Calculated properties

NaIn2S3 in P-3m1 by r2SCAN, from the optical spectrum -> plasma energy of the free electrons 3.63 eV